DFT results

r2SCAN gives a palladium atom occupying a gold lattice site (Pd_{Au}) (6-fold site) in Ni2AuIn2 (space group P3m1) (1 out of 6) a density of states within about 0.4 eV of the Fermi energy of 0.559 states/eV per atom. HSE06 predicts that a zinc atom occupying a cadmium lattice site (Zn_{Cd}) (6-fold site) in Au3Cd5 (space group C2/c) (1 out of 20) has a density of states within about 0.4 eV of the Fermi energy of 0.186 states/eV per atom. HSE06 predicts that Ni substituting for Ge (site 1 of 2) in Pd2Ge (space group P31m) (1 in 9) has a density of states within about 0.4 eV of the Fermi energy of 0.233 states/eV per atom, a spin polarization near E_F of -0.77 %, a net spin magnetisation per cell of 1.982 μB and a maximum local spin moment of 1.618 μB. HISS gives HfNi2Si2 (space group P4/nmm) (remark: doubtful: it relaxed to a cell whose proportions differ from the given one's by over 8%) a density of states within about 0.4 eV of the Fermi energy of 0.276 states/eV per atom.